First-principles data

The neutral Cd vacancy (V_Cd) (site 3 of 5) in ordered CdSe0.2Te0.8 (Cm) (30-atom cell, from the pure elements) was studied in DFT-LDA, where its E_form equals 2.67 eV. Within optB88-vdW, neutral interstitial Ne (Ne_i) in YSc2InN4 (Pmm2) (under +2% of biaxial strain in the (001) plane (on the ordered crystal's own axes), 32-atom cell, from the pure elements) (remark: doubtful: it includes the strain energy of another functional's geometry) is found to have an E_form of 5.50 eV.